DFT results

| compound | system | theory | remark | result |
|---|---|---|---|---|
| Y2O3 glass | one H2O molecule, at rest in the lowest-energy site of one cell, centered 2.45 Å from the nearest atom of the pristine glass, shortest contact H–O 1.54 Å | r²SCAN+rVV10 | a learned potential made the glass; for the intact gas, which may also react with the glass | overall charge on the molecule by Bader partitioning -0.11 e; longest intramolecular bond length 1.034 angstrom; largest shift in position of a host atom 0.19 angstrom; strain energy of the glass network 0.43 eV |
| amorphous SiO2 (low density) | one CO molecule, at the top of the barrier for crossing a ring of 8 Si and 8 O at one periodic cell's bottleneck, centred 2.4 Å from the nearest atom of the undisturbed structure, closest gas–glass contact C–O 2.61 Å | r²SCAN+rVV10 | the glass is a bond-switching model | overall charge on the molecule by Bader partitioning -0.02 e; molecular bond length d 1.139 angstrom; largest shift in position of a host atom 0.38 angstrom; strain energy of the glass network 0.22 eV |
| organosilicate glass (SiCOH) with two methyl groups to three Si (modelled as Si27C18O45H54) | one N2 molecule, at one cell's bottleneck, centred 2 Å from the nearest atom of the undisturbed glass, closest contact N to H 2.61 Å, at the transition state | r²SCAN+rVV10 | the glass is a bond-switching model; the top is approximate, as no saddle converged | overall charge on the molecule by Bader partitioning -0.02 e; molecular bond length d 1.112 angstrom; largest shift in position of a host atom 0.80 angstrom; strain energy of the glass network 0.12 eV |
| SiBCN (amorphous, 8 at% H, model formula Si28B24N54C8H10) | one triplet O2 molecule, at rest in the lowest-energy site of one cell, centered 3 Å from the nearest atom of the pristine glass, shortest contact O–H 2.60 Å | r²SCAN+rVV10 | the glass is a bond-switching model; the search can miss sites where the gas takes an electron or reacts | overall charge on the molecule by Bader partitioning -0.05 e; guest-to-free-molecule spin moment ratio 0.98; molecular bond length d 1.226 angstrom; largest shift in position of a host atom 0.02 angstrom; strain energy of the glass network 0.00 eV |
| hydrogenated amorphous silicon carbide (a-SiC:H, 42 at.% H, Si40C44H60 cell) | one H2O molecule, lowest-energy interstitial site of one cell, centre 2.94 Å from the nearest pristine host atom, shortest nonbonded contact H···H 2.05 Å, static configuration | r²SCAN+rVV10 | the glass is a bond-switching model | overall charge on the molecule by Bader partitioning -0.02 e; longest intramolecular bond length 0.970 angstrom; largest shift in position of a host atom 0.09 angstrom; strain energy of the glass network 0.01 eV |
| Si36O75H6 model of amorphous SiO2 with a 1:6 OH-to-Si ratio | one H2 molecule, at rest in the lowest-energy site of one cell, centered 3.14 Å from the nearest atom of the pristine glass, shortest contact H–O 2.93 Å | r²SCAN+rVV10 | the glass is a bond-switching model | overall charge on the molecule by Bader partitioning 0.01 e; molecular bond length d 0.747 angstrom; largest shift in position of a host atom 0.03 angstrom; strain energy of the glass network 0.00 eV |
| hydrogenated amorphous silicon nitride (SiN:H) with 20% H (modelled as Si44N62H26) | one N2 molecule, at one cell's bottleneck, in a ring of 9 Si and 9 N atoms, centred 1.68 Å from the nearest atom of the undisturbed glass, closest contact N to H 2.06 Å, at the transition state | r²SCAN+rVV10 | the glass is a bond-switching model; for the intact gas, which may also react with the glass | overall charge on the molecule by Bader partitioning -0.07 e; molecular bond length d 1.115 angstrom; largest shift in position of a host atom 0.59 angstrom; strain energy of the glass network 0.46 eV |
| Si30C10O55H30 model of organosilicate glass (SiCOH) with a methyl-to-silicon ratio of 1:3 | one Cl2 molecule, at rest in the lowest-energy site of one cell, centered 2.39 Å from the nearest atom of the pristine glass, shortest contact Cl–H 2.69 Å | r²SCAN+rVV10 | the glass is a bond-switching model | overall charge on the molecule by Bader partitioning 0.01 e; molecular bond length d 1.989 angstrom; largest shift in position of a host atom 0.41 angstrom; strain energy of the glass network 0.03 eV |
| fluorinated silicate glass (SiOF) containing 7 at.% F (Si36F8O68 cell) | one HCl molecule, at rest in the lowest-energy site of one cell, centered 3.12 Å from the nearest atom of the pristine glass, shortest contact H–F 2.01 Å | r²SCAN+rVV10 | the glass is a bond-switching model | overall charge on the molecule by Bader partitioning 0.02 e; molecular bond length d 1.286 angstrom; largest shift in position of a host atom 0.09 angstrom; strain energy of the glass network 0.03 eV |
| non-crystalline sp² BN | one N2 molecule, lowest-energy interstitial site of one cell, centre 3.06 Å from the nearest pristine host atom, shortest nonbonded contact N···N 3.09 Å, static configuration | r²SCAN+rVV10 | the glass is a bond-switching model; for the intact gas, which may also react with the glass | overall charge on the molecule by Bader partitioning -0.04 e; molecular bond length d 1.114 angstrom; largest shift in position of a host atom 0.05 angstrom; strain energy of the glass network 0.01 eV |
| hydrogenated a-C containing 36 atom % H (C96H54 supercell) | one Cl2 molecule, at rest in the lowest-energy site of one cell, centered 1.66 Å from the nearest atom of the pristine glass, shortest contact Cl–H 1.93 Å | r²SCAN+rVV10 | the glass is a bond-switching model; for the intact gas, which may also react with the glass | overall charge on the molecule by Bader partitioning -0.10 e; molecular bond length d 1.978 angstrom; largest shift in position of a host atom 0.99 angstrom; strain energy of the glass network 1.56 eV |
| a-SiCN:H with 21 at.% H (modeled as Si46N32C26H28) | one NH3 molecule, TS structure at one cell's bottleneck, ring: 8 Si, 3 C, 5 N, center to nearest atom of undisturbed glass: 1.33 Å, shortest contact: H–H 1.70 Å | r²SCAN+rVV10 | the glass is a bond-switching model; bonds of the glass change; for the intact gas, which may also react with the glass; counted from a lower form of the glass; a lower path may be missing | overall charge on the molecule by Bader partitioning -0.02 e; longest intramolecular bond length 1.020 angstrom; largest shift in position of a host atom 1.62 angstrom; strain energy of the glass network 1.31 eV |
| amorphous Al2O3 | one H2O molecule, at one cell's lowest site, centred 2.1 Å from the nearest atom of the undisturbed glass, closest contact H to O 1.37 Å, at rest | r²SCAN+rVV10 | a learned potential made the glass; for the intact gas, which may also react with the glass | overall charge on the molecule by Bader partitioning -0.08 e; longest intramolecular bond length 1.054 angstrom; largest shift in position of a host atom 0.29 angstrom; strain energy of the glass network 0.75 eV |
| amorphous SiOCN with 11% H (modelled as Si40O40N18C10H14) | one HCl molecule, at one cell's lowest site, centred 2.79 Å from the nearest atom of the undisturbed glass, closest contact H to O 1.88 Å, at rest | r²SCAN+rVV10 | the glass is a bond-switching model; for the intact gas, which may also react with the glass | overall charge on the molecule by Bader partitioning -0.02 e; molecular bond length d 1.302 angstrom; largest shift in position of a host atom 0.07 angstrom; strain energy of the glass network 0.03 eV |
| hydrogenated amorphous silicon carbonitride (SiCN:H) with 39% H (modelled as Si36N22C28H54) | one CO2 molecule, at one cell's lowest site, centred 2.51 Å from the nearest atom of the undisturbed glass, closest contact O to H 2.20 Å, at rest | r²SCAN+rVV10 | the glass is a bond-switching model; for the intact gas, which may also react with the glass | overall charge on the molecule by Bader partitioning -0.04 e; longest intramolecular bond length 1.170 angstrom; largest shift in position of a host atom 0.23 angstrom; strain energy of the glass network 0.02 eV |
| amorphous Si4O5N2 | one CO2 molecule, at one cell's bottleneck, in a ring of 6 Si, 1 N and 5 O atoms, centred 1.97 Å from the nearest atom of the undisturbed glass, closest contact C to O 2.43 Å, at the transition state | r²SCAN+rVV10 | a learned potential made the glass; for the intact gas, which may also react with the glass | overall charge on the molecule by Bader partitioning -0.06 e; longest intramolecular bond length 1.170 angstrom; largest shift in position of a host atom 0.50 angstrom; strain energy of the glass network 0.65 eV |
| carbon-bridged OSG (SiCOH) with bridging CH2:O = 1:3 (model Si32C16O48H32) | one N2 molecule, at rest in the lowest-energy site of one cell, centered 2.8 Å from the nearest atom of the pristine glass, shortest contact N–H 2.88 Å | r²SCAN+rVV10 | the glass is a bond-switching model | overall charge on the molecule by Bader partitioning -0.01 e; molecular bond length d 1.112 angstrom; largest shift in position of a host atom 0.10 angstrom; strain energy of the glass network 0.01 eV |
| amorphous silicon oxycarbide with 9% C and no H (modelled as Si42C10O64) | one CH4 molecule, at one cell's lowest site, centred 3.44 Å from the nearest atom of the undisturbed glass, closest contact H to O 2.61 Å, at rest | r²SCAN+rVV10 | the glass is a bond-switching model | overall charge on the molecule by Bader partitioning 0.00 e; longest intramolecular bond length 1.093 angstrom; largest shift in position of a host atom 0.02 angstrom; strain energy of the glass network 0.00 eV |